| Crystal | System | Theory | Remark | Result |
|---|---|---|---|---|
| reaction Ru(dmbd)* → Ru(CH3C(CH2)C(CH2)CH2)* + H* on Ru(10-15) | dmbd: 2,3-dimethylbutadiene | harmonic transition-state theory on RPBE//rev-vdW-DF2 | the barrier may be too low, as DFT didn't follow the whole path | log₁₀ of the forward rate constant kf (s⁻¹) at 200 °C 9.4; log₁₀ of the forward rate constant kf (s⁻¹) at 300 °C 10.1; log₁₀ of the forward rate constant kf (s⁻¹) at 400 °C 10.5; log10 of the site-normalized backward rate constant in s⁻¹ at unit coverages, 300 °C 5.3 |
| the reaction Cu(hfac)(vtms)* → Cu(hfac)* + vtms* on Al-terminated θ-CuAl2(001) precovered with 15.9 Al per nm² | 1.83 nm² cell, hfac: hexafluoroacetylacetonate, vtms: vinyltrimethylsilane, SiC5H12 | harmonic transition-state theory on optB88-vdW//rev-vdW-DF2 | the same calculation in rev-vdW-DF2 missed its lab check on clean surfaces' barriers; the surface itself rearranges; a bond is so stretched that an adsorbate may be little more than its pieces; an adsorbed state may be short-lived; it may split as it lands; only an estimate, as no saddle converged; may be too fast, as any rise to the separated fragments isn't counted; further bonds break past the saddle | log₁₀ of the forward rate constant kf (s⁻¹) at 200 °C 9.4; log₁₀ of the forward rate constant kf (s⁻¹) at 300 °C 10.0; log₁₀ of the forward rate constant kf (s⁻¹) at 400 °C 10.5 |
| surface step MoO2Br2* + B* → MoO2Br* + BBr* on the (110) face of molybdenum | - | harmonic transition-state theory on rev-vdW-DF2 | this method missed its lab check on barriers | log10 of the forward reaction rate per site in s⁻¹ at unit coverages and 200 °C 1.8; log10 of the forward reaction rate per site in s⁻¹ at unit coverages and 300 °C 3.7; log10 of the forward reaction rate per site in s⁻¹ at unit coverages and 400 °C 5.1; log10 of the site-normalized backward rate constant in s⁻¹ at unit coverages, 300 °C 9.1 |
| the reaction CH3CH2CH2C* → CH2CH2CH2C* + H* on Ir(211) | - | harmonic transition-state theory on rev-vdW-DF2 | this method missed its lab check on barriers | log₁₀ of the forward rate constant kf (s⁻¹) at 200 °C 10.2; log₁₀ of the forward rate constant kf (s⁻¹) at 300 °C 10.5; log₁₀ of the forward rate constant kf (s⁻¹) at 400 °C 10.8; log10 of the site-normalized backward rate constant in s⁻¹ at unit coverages, 300 °C 4.5 |
| CO_ads → C_ads + O_ads on Rh(211) (O precoverage 7.5 nm⁻²) | slab cell with a surface area of 1.07 nm² | harmonic transition-state theory on r²SCAN+rVV10//rev-vdW-DF2 | the same calculation in rev-vdW-DF2 missed its lab check on clean surfaces' barriers; the layer rearranges into a higher form than its reference, and a lower one may exist; the barrier may be too low, as DFT didn't follow the whole path; the slab's lower magnetic state isn't used | log₁₀ of the forward rate constant kf (s⁻¹) at 200 °C -17.6; log₁₀ of the forward rate constant kf (s⁻¹) at 300 °C -12.5; log₁₀ of the forward rate constant kf (s⁻¹) at 400 °C -8.9; log10 of the site-normalized backward rate constant in s⁻¹ at unit coverages, 300 °C 0.3; log10 of the probability of reaction per impinging gas molecule at 300 °C, provided the layer does not block it -12.5 |
| formation of surface-bound cyclopentadienyl and SiCl2 from adsorbed cyclo[CH(SiCl2)CHCHCHCH] on the Si termination of tetragonal MoSi2(112) | - | harmonic transition-state theory on rev-vdW-DF2 | this method missed its lab check on barriers; the surface itself rearranges | log₁₀ of the forward rate constant kf (s⁻¹) at 200 °C 1.0; log₁₀ of the forward rate constant kf (s⁻¹) at 300 °C 3.2; log₁₀ of the forward rate constant kf (s⁻¹) at 400 °C 4.9; log10 of the site-normalized backward rate constant in s⁻¹ at unit coverages, 300 °C 7.6 |
| formation of Mo(HI)(NH)I3* from Mo(NH2)I4* on the Mo/N-terminated (001) surface of β-Mo2N | - | harmonic transition-state theory on rev-vdW-DF2 | this method missed its lab check on barriers; only an estimate, as no saddle converged | log₁₀ of the forward rate constant kf (s⁻¹) at 200 °C -2.0; log₁₀ of the forward rate constant kf (s⁻¹) at 300 °C 0.9; log₁₀ of the forward rate constant kf (s⁻¹) at 400 °C 3.0 |
| dissociation of adsorbed SiH2F into adsorbed SiHF and H on the Ni/Si-terminated NiSi(111) surface | - | harmonic transition-state theory on rev-vdW-DF2 | this method missed its lab check on barriers | log₁₀ of the forward rate constant kf (s⁻¹) at 200 °C 8.7; log₁₀ of the forward rate constant kf (s⁻¹) at 300 °C 9.3; log₁₀ of the forward rate constant kf (s⁻¹) at 400 °C 9.8; log10 of the site-normalized backward rate constant in s⁻¹ at unit coverages, 300 °C 5.0 |
| reaction Co(CO)4* → Co(CO)3* + CO* on Si-terminated CoSi2(111) precovered with 3.6 CO per nm² | slab cell with a surface area of 1.12 nm² | harmonic transition-state theory on RPBE//rev-vdW-DF2 | the barrier may be far too high, as the top wasn't joined to the reactant; no saddle, as the path falls straight to the products; may be too fast, as any rise to the separated fragments isn't counted | log₁₀ of the forward rate constant kf (s⁻¹) at 200 °C 8.0; log₁₀ of the forward rate constant kf (s⁻¹) at 300 °C 8.9; log₁₀ of the forward rate constant kf (s⁻¹) at 400 °C 9.5; log10 of the probability of reaction per impinging gas molecule at 300 °C, provided the layer does not block it -9.5 |
| breakdown of CHNH already adsorbed on N/Ti-terminated TiN(100) into CH* and NH* | - | harmonic transition-state theory on r²SCAN+rVV10//rev-vdW-DF2 | the same calculation in rev-vdW-DF2 missed its lab check on barriers | log₁₀ of the forward rate constant kf (s⁻¹) at 200 °C -5.4; log₁₀ of the forward rate constant kf (s⁻¹) at 300 °C -2.2; log₁₀ of the forward rate constant kf (s⁻¹) at 400 °C 0.1; log10 of the site-normalized backward rate constant in s⁻¹ at unit coverages, 300 °C 6.2 |
| H* + MoO2Br2* → HBr* + MoO2Br* on Si-terminated Mo3Si(110) | - | harmonic transition-state theory on optB88-vdW//rev-vdW-DF2 | the same calculation in rev-vdW-DF2 missed its lab check on barriers; only an estimate, as no saddle converged | log10 of the forward reaction rate per site in s⁻¹ at unit coverages and 200 °C -1.7; log10 of the forward reaction rate per site in s⁻¹ at unit coverages and 300 °C 1.3; log10 of the forward reaction rate per site in s⁻¹ at unit coverages and 400 °C 3.4; log10 of the site-normalized backward rate constant in s⁻¹ at unit coverages, 300 °C 8.6 |
| SiBr2I(a) → SiBr2(a) + I(a) on the Si-terminated (111) face of TiSi2, Strukturbericht C54 | - | harmonic transition-state theory on rev-vdW-DF2 | this method missed its lab check on barriers | log₁₀ of the forward rate constant kf (s⁻¹) at 200 °C 11.5; log₁₀ of the forward rate constant kf (s⁻¹) at 300 °C 11.7; log₁₀ of the forward rate constant kf (s⁻¹) at 400 °C 11.8; log10 of the site-normalized backward rate constant in s⁻¹ at unit coverages, 300 °C 9.9 |